Computed values

crystal	space group	method	result
Al₂HfTa	P4/mmm, #123	r²SCAN	average partial charge on hafnium by Bader partitioning 0.91 e; average partial charge on tantalum by Bader partitioning -0.54 e; average partial charge on aluminum by Bader partitioning -0.18 e
InHfIrO6	P42nm	r²SCAN	average partial charge on indium by Bader partitioning 2.01 e; average partial charge on hafnium by Bader partitioning 2.74 e; average partial charge on iridium by Bader partitioning 2.13 e; average partial charge on oxygen by Bader partitioning -1.15 e
CSc₃Zn₃	Fd3̄m, #227	r²SCAN	average partial charge on scandium by Bader partitioning 1.58 e; average partial charge on zinc by Bader partitioning -0.77 e; average partial charge on carbon by Bader partitioning -2.41 e
KMg₆O₂₄P₇	P2₁/m, #11	r²SCAN	average partial charge on potassium by Bader partitioning 0.89 e; average partial charge on magnesium by Bader partitioning 1.79 e; average partial charge on phosphorus by Bader partitioning 3.89 e; average partial charge on oxygen by Bader partitioning -1.62 e
AuFr₄I₃	Cmmm, #65	r2SCAN+rVV10	average partial charge on francium by Bader partitioning 0.81 e; average partial charge on gold by Bader partitioning -0.80 e; average partial charge on iodine by Bader partitioning -0.81 e
MoNb₆Ru₅	Immm, #71	r²SCAN	average partial charge on niobium by Bader partitioning 1.06 e; average partial charge on molybdenum by Bader partitioning -0.54 e; average partial charge on ruthenium by Bader partitioning -1.16 e
KNa₂NiO₂	I4/mmm, #139	r²SCAN	average partial charge on potassium by Bader partitioning 0.75 e; average partial charge on sodium by Bader partitioning 0.85 e; average partial charge on nickel by Bader partitioning 0.25 e; average partial charge on oxygen by Bader partitioning -1.35 e
Ba₂N₃Ru	Cmce, #64	r²SCAN	average partial charge on barium by Bader partitioning 1.38 e; average partial charge on ruthenium by Bader partitioning 1.27 e; average partial charge on nitrogen by Bader partitioning -1.34 e
Au₂NiZn₃Zr₃	P6̄2m, #189	r²SCAN	average partial charge on zirconium by Bader partitioning 1.68 e; average partial charge on nickel by Bader partitioning -0.95 e; average partial charge on gold by Bader partitioning -1.83 e; average partial charge on zinc by Bader partitioning -0.15 e
F₃Ir	R3̄c, #167	r²SCAN	average partial charge on iridium by Bader partitioning 1.79 e; average partial charge on fluorine by Bader partitioning -0.60 e
CaCoGa	P4/nmm	r²SCAN	average partial charge on calcium by Bader partitioning 1.33 e; average partial charge on cobalt by Bader partitioning -0.44 e; average partial charge on gallium by Bader partitioning -0.89 e
MnO₈Os₂	P1̄, #2	r2SCAN+rVV10	average partial charge on manganese by Bader partitioning 1.81 e; average partial charge on osmium by Bader partitioning 2.62 e; average partial charge on oxygen by Bader partitioning -0.88 e